Relaxed structures from a DFT study of Se on As's site at the Ga core of the Lomer edge dislocation in GaAs (F-43m)

They can include metastable forms and reference structures, such as a clean host or a free molecule. Learned potentials proposed many of the starting structures, and made any amorphous part.

The defect in the dipole's cell (As279Ga280Se, charge -1), relaxed in r2SCAN:
560
Lattice="19.9079 -20.1493 -2.0116 19.9108 20.1493 1.9971 0 0 16.0337" pbc="T T T"
Ga 19.95 -18 -0.008
As 22.052 -16.565 -0.012
As 18.09 -16.49 -0.007
Ga 24.439 -12.284 -0.01
Ga 20.453 -12.239 -0.007
Ga 16.547 -12.141 -0.008
Ga 12.633 -11.984 -0.005
As 26.511 -10.89 -0.012
As 18.535 -10.753 -0.008
As 22.464 -10.806 -0.008
As 10.616 -10.678 -0.004
As 14.638 -10.678 -0.006
Ga 8.632 -6.686 -0.003
Ga 12.596 -6.672 -0.005
Ga 16.503 -6.564 -0.006
Ga 20.379 -6.475 -0.008
Ga 24.394 -6.464 -0.009
Ga 28.486 -6.391 -0.011
Ga 32.559 -6.393 -0.012
As 10.607 -5.361 -0.004
As 6.721 -5.238 -0.003
As 14.504 -5.225 -0.006
As 18.361 -5.039 -0.007
As 22.327 -5.027 -0.009
As 26.37 -4.978 -0.008
As 34.675 -4.98 -0.015
As 30.523 -4.875 -0.011
Ga 9.411 -1.266 -0.004
Ga 11.854 -1.223 -0.004
Ga 5.321 -0.987 -0.002
Ga 1.509 -0.752 0
Ga 15.697 -0.829 -0.006
Ga 19.701 -0.741 -0.008
Ga 23.739 -0.698 -0.006
Ga 37.306 -0.7 -0.017
Ga 27.796 -0.627 -0.011
Ga 33.252 -0.628 -0.012
As 19.55 -19.4 1.995
Ga 18.307 -15.082 1.998
Ga 22.262 -15.14 1.994
As 20.342 -13.66 1.996
As 24.352 -13.744 1.99
As 16.478 -13.518 1.996
Ga 18.536 -9.359 1.996
Ga 22.468 -9.36 1.997
Ga 26.507 -9.4 1.993
Ga 10.617 -9.337 2
Ga 14.627 -9.332 1.998
As 8.605 -8.022 2.002
As 12.621 -8.015 1.998
As 16.58 -7.933 1.998
As 20.477 -7.9 1.996
As 24.474 -7.927 1.995
As 28.507 -7.889 1.993
Ga 10.601 -4.019 1.993
Ga 6.845 -3.886 2.001
Ga 14.388 -3.862 1.996
Ga 18.17 -3.627 1.998
Ga 22.14 -3.594 1.995
Ga 26.235 -3.518 1.997
Ga 34.807 -3.52 1.99
Ga 30.523 -3.371 1.993
As 8.768 -2.494 2.007
As 12.433 -2.512 1.996
As 16.115 -2.217 2
As 20.053 -2.146 1.996
As 24.066 -2.119 1.998
As 36.978 -2.119 1.988
As 28.221 -2.013 1.993
As 32.824 -2.013 1.993
Ga 13.081 1.903 2.006
Ga 4.064 2.103 2.02
Ga 17.187 2.099 1.998
Ga 21.197 2.146 1.998
Ga 25.111 2.213 1.995
Ga 35.947 2.214 1.992
Ga 28.792 2.671 1.996
Ga 32.262 2.669 1.989
As 10.64 3.123 2.001
As 6.254 3.47 1.993
As 15.001 3.473 2
As 19.102 3.585 2
As 23.058 3.655 1.996
As 26.769 3.929 1.996
As 34.286 3.928 1.99
As 30.528 4.269 1.993
Ga 8.604 7.727 2.004
Ga 12.631 7.719 2.001
Ga 16.705 7.859 2
Ga 20.69 7.906 1.996
Ga 24.593 8.004 1.996
Ga 28.511 8.164 1.994
As 10.618 9.24 2.001
As 14.63 9.254 2.001
As 18.678 9.339 1.997
As 22.606 9.394 1.997
As 26.503 9.467 1.995
Ga 24.632 13.574 1.995
Ga 16.74 13.679 1.999
Ga 20.749 13.661 1.997
As 18.807 15.117 1.998
As 22.769 15.094 1.995
As 5.093 -2.264 2.053
Ga 8.248 1.99 2.069
Ga 19.947 -17.999 4
As 22.045 -16.563 3.998
As 18.087 -16.49 4.002
Ga 24.439 -12.288 3.997
Ga 20.453 -12.24 4.001
Ga 16.547 -12.141 4.001
Ga 12.632 -11.984 4.003
As 26.511 -10.892 3.996
As 18.535 -10.753 4
As 22.465 -10.808 3.999
As 10.616 -10.677 4.005
As 14.638 -10.678 4.002
Ga 8.634 -6.681 4.007
Ga 12.594 -6.668 3.999
Ga 16.502 -6.563 4.001
Ga 20.38 -6.475 4.001
Ga 24.394 -6.465 3.999
Ga 28.486 -6.392 3.998
Ga 32.56 -6.393 3.997
As 10.608 -5.354 3.999
As 6.726 -5.232 4.011
As 14.504 -5.223 4.001
As 18.361 -5.039 4.002
As 22.327 -5.027 3.999
As 26.37 -4.978 4.001
As 34.676 -4.98 3.994
As 30.523 -4.875 3.997
Ga 9.413 -1.234 4.015
Ga 11.845 -1.241 4.006
Ga 5.547 -0.808 4.019
Ga 15.692 -0.826 4.005
Ga 1.527 -0.743 4.011
Ga 19.701 -0.741 4.001
Ga 23.739 -0.698 4.002
Ga 37.311 -0.698 3.992
Ga 27.797 -0.627 3.997
Ga 33.253 -0.627 3.997
As 7.762 0.529 4.002
As 13.49 0.525 4.009
As 3.673 0.7 4.014
As 17.559 0.697 4.002
As 21.592 0.747 4.003
As 25.613 0.837 3.999
As 35.441 0.84 3.996
As 29.281 1.333 4
As 31.771 1.333 3.994
Ga 10.619 4.647 4.019
Ga 6.415 4.916 4.011
Ga 14.832 4.912 4.006
Ga 18.884 5.006 4.004
Ga 22.838 5.064 4
Ga 26.679 5.3 4
Ga 34.375 5.299 3.994
Ga 30.528 5.568 3.997
As 8.587 6.217 4.006
As 12.653 6.212 4.005
As 16.796 6.408 4.005
As 20.804 6.488 4.001
As 24.664 6.63 4.001
As 28.517 6.832 3.998
As 32.537 6.832 3.996
Ga 10.616 10.747 4.006
Ga 14.632 10.744 4.006
Ga 18.669 10.783 4.002
Ga 22.603 10.786 4.002
Ga 26.513 10.81 3.999
As 16.664 12.218 4.003
As 20.66 12.243 4.003
As 24.559 12.211 4.001
As 12.633 12.259 4.005
Ga 18.988 16.548 4.003
Ga 22.935 16.49 4.009
As 21.078 17.999 4.005
As 19.551 -19.4 6.003
Ga 18.306 -15.081 6.006
Ga 22.26 -15.138 6.002
As 20.34 -13.659 6.006
As 24.349 -13.741 6.001
As 16.477 -13.516 6.006
Ga 18.536 -9.359 6.004
Ga 22.47 -9.363 6.005
Ga 26.506 -9.401 6.001
Ga 10.618 -9.335 6.009
Ga 14.626 -9.33 6.005
As 8.607 -8.02 6.011
As 12.622 -8.012 6.004
As 16.58 -7.932 6.005
As 20.478 -7.901 6.005
As 24.474 -7.927 6.003
As 28.507 -7.89 6.001
Ga 10.616 -4.029 6.009
Ga 6.845 -3.863 6.011
Ga 14.394 -3.865 6.007
Ga 18.172 -3.626 6.006
Ga 22.142 -3.594 6.003
Ga 26.236 -3.518 6.005
Ga 34.81 -3.518 5.998
Ga 30.524 -3.372 6.001
As 8.791 -2.509 6.011
As 12.443 -2.517 6.01
As 5.12 -2.214 6.012
As 16.117 -2.217 6.008
As 20.055 -2.146 6.005
As 24.067 -2.119 6.006
As 36.982 -2.118 5.996
As 28.222 -2.013 6.002
As 32.825 -2.013 6.001
Ga 8.195 1.924 6.013
Ga 13.057 1.911 6.01
Ga 4.057 2.107 6.017
Ga 17.183 2.1 6.006
Ga 21.196 2.146 6.007
Ga 25.111 2.213 6.003
Ga 35.945 2.214 6
Ga 28.792 2.67 6.005
Ga 32.261 2.67 5.998
As 10.621 3.107 6.011
As 6.247 3.47 6.011
As 14.994 3.468 6.008
As 19.1 3.584 6.008
As 23.057 3.655 6.004
As 26.769 3.929 6.004
As 34.285 3.928 5.999
As 30.527 4.269 6.001
Ga 8.603 7.723 6.012
Ga 12.631 7.718 6.01
Ga 16.706 7.86 6.009
Ga 20.69 7.906 6.005
Ga 24.594 8.004 6.005
Ga 28.512 8.165 6.002
As 10.618 9.239 6.009
As 14.63 9.254 6.01
As 18.678 9.34 6.006
As 22.606 9.395 6.006
As 26.503 9.467 6.004
Ga 24.638 13.58 6.004
Ga 16.742 13.68 6.008
Ga 20.752 13.664 6.01
As 18.809 15.119 6.009
As 22.771 15.096 6.017
Ga 19.947 -17.999 8.006
As 22.045 -16.563 8.006
As 18.087 -16.49 8.01
Ga 24.439 -12.288 8.006
Ga 20.452 -12.239 8.01
Ga 16.546 -12.139 8.009
Ga 12.633 -11.984 8.012
As 26.511 -10.892 8.005
As 18.535 -10.752 8.01
As 22.465 -10.808 8.01
As 10.617 -10.677 8.013
As 14.636 -10.675 8.011
Ga 8.633 -6.677 8.014
Ga 12.6 -6.674 8.012
Ga 16.504 -6.564 8.01
Ga 20.381 -6.476 8.008
Ga 24.395 -6.465 8.007
Ga 28.486 -6.391 8.005
Ga 32.562 -6.392 8.004
As 10.614 -5.362 8.013
As 6.726 -5.225 8.014
As 14.507 -5.226 8.011
As 18.363 -5.04 8.01
As 22.328 -5.027 8.008
As 26.371 -4.978 8.009
As 34.678 -4.979 8.002
As 30.524 -4.875 8.005
Ga 9.406 -1.232 8.013
Ga 11.839 -1.238 8.013
Ga 5.554 -0.816 8.014
Ga 15.688 -0.823 8.011
Ga 1.534 -0.737 8.017
Ga 19.7 -0.741 8.009
Ga 23.739 -0.698 8.011
Ga 37.312 -0.697 8
Ga 27.797 -0.627 8.006
Ga 33.254 -0.627 8.005
As 7.755 0.532 8.014
As 13.487 0.527 8.012
As 3.679 0.698 8.017
As 17.558 0.697 8.009
As 21.591 0.746 8.011
As 25.613 0.837 8.007
As 35.441 0.839 8.004
As 29.281 1.333 8.009
As 31.771 1.333 8.002
Ga 10.618 4.639 8.013
Ga 6.409 4.917 8.014
Ga 14.83 4.911 8.011
Ga 18.884 5.006 8.012
Ga 22.838 5.063 8.008
Ga 26.679 5.299 8.008
Ga 34.375 5.3 8.003
Ga 30.528 5.568 8.006
As 8.586 6.214 8.013
As 12.651 6.21 8.012
As 16.795 6.406 8.012
As 20.804 6.487 8.009
As 24.664 6.63 8.009
As 28.517 6.832 8.007
As 32.537 6.833 8.005
Ga 10.616 10.747 8.013
Ga 14.633 10.744 8.014
Ga 18.671 10.784 8.011
Ga 22.605 10.788 8.01
Ga 26.514 10.812 8.008
As 16.665 12.219 8.012
As 20.662 12.244 8.014
As 24.562 12.214 8.009
As 12.633 12.259 8.013
Ga 22.971 16.526 8.01
Ga 18.997 16.553 8.011
As 21.086 18.004 8.012
As 19.55 -19.4 10.011
Ga 18.307 -15.081 10.014
Ga 22.262 -15.14 10.009
As 20.342 -13.66 10.015
As 24.352 -13.743 10.013
As 16.478 -13.517 10.013
Ga 18.536 -9.358 10.014
Ga 22.468 -9.36 10.013
Ga 26.507 -9.4 10.008
Ga 10.618 -9.335 10.016
Ga 14.626 -9.33 10.017
As 8.607 -8.02 10.017
As 12.621 -8.012 10.019
As 16.579 -7.932 10.016
As 20.477 -7.9 10.013
As 24.474 -7.927 10.012
As 28.507 -7.889 10.009
Ga 10.616 -4.029 10.016
Ga 6.845 -3.863 10.017
Ga 14.394 -3.865 10.015
Ga 18.172 -3.626 10.014
Ga 22.141 -3.594 10.012
Ga 26.236 -3.518 10.013
Ga 34.81 -3.518 10.006
Ga 30.524 -3.372 10.01
As 8.791 -2.509 10.014
As 12.443 -2.517 10.015
As 5.12 -2.214 10.017
As 16.117 -2.217 10.014
As 20.055 -2.146 10.013
As 24.067 -2.119 10.015
As 36.983 -2.118 10.004
As 28.222 -2.013 10.01
As 32.826 -2.013 10.009
Ga 8.195 1.924 10.014
Ga 13.057 1.911 10.013
Ga 4.057 2.107 10.015
Ga 17.183 2.099 10.013
Ga 21.196 2.146 10.015
Ga 25.111 2.213 10.011
Ga 35.945 2.214 10.008
Ga 28.792 2.67 10.013
Ga 32.262 2.67 10.006
As 10.621 3.107 10.015
As 6.247 3.469 10.018
As 14.994 3.468 10.014
As 19.1 3.583 10.016
As 23.058 3.655 10.012
As 26.769 3.929 10.012
As 34.285 3.928 10.007
As 30.527 4.269 10.01
Ga 8.603 7.723 10.014
Ga 12.631 7.718 10.015
Ga 16.705 7.859 10.016
Ga 20.691 7.906 10.013
Ga 24.595 8.005 10.013
Ga 28.512 8.165 10.011
As 10.618 9.238 10.017
As 14.63 9.253 10.018
As 18.678 9.338 10.013
As 22.607 9.394 10.013
As 26.504 9.468 10.012
Ga 24.64 13.585 10.012
Ga 16.744 13.681 10.015
Ga 20.761 13.674 10.014
As 18.812 15.121 10.015
As 22.782 15.111 10.012
Ga 19.95 -18 12.013
As 22.052 -16.565 12.016
As 18.09 -16.49 12.018
Ga 24.439 -12.284 12.013
Ga 20.453 -12.239 12.018
Ga 16.547 -12.141 12.018
Ga 12.632 -11.984 12.02
As 26.511 -10.89 12.012
As 18.535 -10.753 12.018
As 22.464 -10.806 12.017
As 10.616 -10.677 12.021
As 14.638 -10.678 12.02
Ga 8.634 -6.681 12.021
Ga 12.594 -6.668 12.024
Ga 16.502 -6.562 12.02
Ga 20.379 -6.475 12.017
Ga 24.395 -6.464 12.015
Ga 28.486 -6.391 12.014
Ga 32.56 -6.393 12.013
As 10.608 -5.354 12.027
As 6.726 -5.232 12.017
As 14.503 -5.223 12.022
As 18.361 -5.039 12.018
As 22.327 -5.027 12.016
As 26.37 -4.978 12.018
As 34.676 -4.98 12.009
As 30.523 -4.875 12.014
Ga 9.413 -1.234 12.01
Ga 11.845 -1.241 12.019
Ga 5.547 -0.807 12.01
Ga 15.692 -0.826 12.017
Ga 1.527 -0.743 12.022
Ga 19.7 -0.741 12.017
Ga 23.739 -0.698 12.019
Ga 37.311 -0.698 12.008
Ga 27.797 -0.627 12.014
Ga 33.253 -0.627 12.014
As 7.762 0.529 12.025
As 13.49 0.525 12.014
As 3.673 0.7 12.019
As 17.559 0.697 12.017
As 21.592 0.746 12.019
As 25.613 0.837 12.015
As 35.441 0.84 12.013
As 29.281 1.333 12.017
As 31.771 1.333 12.011
Ga 10.619 4.647 12.007
Ga 6.415 4.916 12.018
Ga 14.832 4.912 12.016
Ga 18.884 5.006 12.02
Ga 22.838 5.064 12.016
Ga 26.679 5.299 12.017
Ga 34.375 5.3 12.011
Ga 30.528 5.568 12.014
As 8.587 6.217 12.02
As 12.653 6.212 12.02
As 16.796 6.407 12.02
As 20.804 6.487 12.017
As 24.664 6.63 12.017
As 28.518 6.832 12.015
As 32.537 6.833 12.013
Ga 10.617 10.747 12.02
Ga 14.633 10.744 12.021
Ga 18.671 10.784 12.016
Ga 22.605 10.788 12.017
Ga 26.514 10.812 12.015
As 16.665 12.219 12.019
As 20.661 12.244 12.014
As 24.562 12.214 12.014
As 12.633 12.259 12.02
Ga 22.971 16.526 12.015
Ga 18.997 16.553 12.019
As 21.086 18.004 12.016
As 19.545 -19.397 14.019
Ga 18.308 -15.081 14.023
Ga 22.264 -15.138 14.019
As 20.342 -13.66 14.022
As 24.349 -13.738 14.018
As 16.479 -13.518 14.022
Ga 18.536 -9.359 14.022
Ga 22.468 -9.36 14.021
Ga 26.507 -9.4 14.017
Ga 30.524 -9.402 14.018
Ga 10.617 -9.337 14.025
Ga 14.627 -9.332 14.024
As 8.605 -8.022 14.025
As 12.621 -8.015 14.025
As 16.58 -7.933 14.023
As 20.477 -7.9 14.021
As 24.475 -7.927 14.02
As 28.507 -7.889 14.018
Ga 10.601 -4.019 14.032
Ga 6.845 -3.886 14.027
Ga 14.388 -3.862 14.027
Ga 18.17 -3.627 14.022
Ga 22.14 -3.594 14.02
Ga 26.236 -3.518 14.022
Ga 34.806 -3.52 14.014
Ga 30.523 -3.372 14.018
As 8.768 -2.494 14.018
As 12.433 -2.512 14.029
As 5.093 -2.264 13.976
As 16.114 -2.217 14.022
As 20.053 -2.146 14.021
As 24.066 -2.119 14.023
As 36.978 -2.119 14.012
As 28.221 -2.013 14.019
As 32.824 -2.013 14.018
Ga 13.081 1.902 14.018
Ga 8.248 1.99 13.958
Ga 4.064 2.103 14.013
Ga 17.187 2.099 14.021
Ga 21.197 2.146 14.023
Ga 25.111 2.213 14.02
Ga 35.947 2.214 14.017
Ga 28.792 2.671 14.022
Ga 32.262 2.669 14.015
As 10.64 3.123 14.025
As 6.254 3.47 14.036
As 15.001 3.472 14.022
As 19.102 3.584 14.024
As 23.058 3.655 14.021
As 26.769 3.929 14.021
As 34.286 3.928 14.015
As 30.528 4.269 14.018
Ga 8.604 7.727 14.022
Ga 12.631 7.719 14.024
Ga 16.705 7.859 14.024
Ga 20.69 7.906 14.021
Ga 24.594 8.004 14.021
Ga 28.512 8.165 14.019
As 10.618 9.24 14.025
As 14.63 9.254 14.026
As 18.678 9.339 14.021
As 22.606 9.395 14.021
As 26.503 9.467 14.019
Ga 24.638 13.579 14.019
Ga 16.742 13.68 14.023
Ga 20.752 13.663 14.017
As 18.809 15.119 14.021
As 22.771 15.095 14.008
As 13.499 0.534 16.029
Se 7.74 0.581 16.03
As 3.66 0.721 16.033
As 17.561 0.698 16.026
As 21.592 0.747 16.028
As 25.613 0.837 16.024
As 35.441 0.84 16.021
As 29.281 1.334 16.026
As 31.77 1.333 16.019
Ga 10.615 4.655 16.03
Ga 6.415 4.93 16.031
Ga 14.832 4.912 16.028
Ga 18.884 5.006 16.029
Ga 22.838 5.064 16.025
Ga 26.679 5.299 16.025
Ga 34.376 5.299 16.02
Ga 30.528 5.567 16.022
As 8.587 6.224 16.03
As 12.653 6.213 16.029
As 16.796 6.408 16.029
As 20.804 6.488 16.025
As 24.664 6.63 16.026
As 28.517 6.832 16.023
As 32.537 6.832 16.021
Ga 14.632 10.744 16.03
Ga 18.669 10.783 16.025
Ga 22.603 10.786 16.025
Ga 26.513 10.81 16.024
As 16.664 12.218 16.027
As 20.66 12.243 16.024
As 24.559 12.211 16.023
As 12.633 12.259 16.029
Ga 18.988 16.548 16.027
Ga 22.935 16.49 16.015
As 21.078 17.999 16.023
